DFT results

With r2SCAN meta-GGA, we obtain for a (110) slab of monoclinic Y4Al2O9 (terminated by O (out of 3 O) over Y, 2 O (out of 3 O) and O) a surface relaxation Δz of the outer O atoms (relative to the slab center, outward positive) of -0.38 Å.

With r2SCAN with HSE06 band edges, we obtain for a Ge-on-P substitution (GeP) in CdP2 (cadmium diphosphide) (space group I4122) (in the growth that favours it most) (remark: further charges may be stable) an energy of defect formation with the Fermi level at the gap centre of 1.06 eV.

Calculations on an O-on-As substitution (OAs) in wurtzite gallium monoarsenide (in the growth that favours it most) with r2SCAN with HSE06 band edges (remark: further charges may be stable) yield an energy of defect formation with the Fermi level at the gap centre of 2.30 eV.

Calculations on the Ba self-interstitial (Ba_i) in BaHI3O9 (space group P21/c) with HSE06 hybrid DFT (remark: further charges may be stable) yield a (0/+2) CTL above the VBM of 2.69 eV and a (0/+2) CTL below the CBM of 2.05 eV.

Calculations on a neutral Ag vacancy in AgMg2AlS4 (space group I-42m) (Ag-rich) with r2SCAN meta-GGA yield a formation energy of the unrelaxed defect of 1.80 eV.

Calculations on ZrHSI (space group R3m) with r2SCAN+rVV10 yield a shortest Zr–H bond length of 2.11 Å, a shortest Zr–S bond length of 2.60 Å and a shortest H–I bond length of 2.89 Å.

With r2SCAN+rVV10, we obtain for a substitutionally disordered alloy of Ge(Se1−xOx)2 (x = 0.0625) (space group I-42d) (remark: The cell didn't keep the structure that is given, since its atoms moved up to 0.9 Å from their sites, so its values are those of a distorted form) an average volume per atom of 26 Å³/atom.

Calculations on a (001) slab of Zn13Rh (space group C2/m) (terminated by half a layer of Zn over Zn and 2 Zn) with r2SCAN meta-GGA yield a directionally averaged tensile surface stress of 0.4 N/m.